According to DFT (r2SCAN), La2ScTiO6 [P21/c] has a magnetic moment per atom of 0.10 Bohr magnetons per atom.